Simulation summary

SiGe (Cm)
functional: GGA-PBEsol
energy relative to the Pmma ordering: -0.272 meV atom⁻¹

ZrNbN2 (P-1)
functional: rev-vdW-DF2
remark: doubtful: it includes the strain energy of another functional's geometry
energy relative to the Pmma ordering: -22.13 meV atom⁻¹

PbSnO2 (P21/m)
functional: PBE+D3(BJ)
energy relative to the Pmma ordering: -4.632 meV atom⁻¹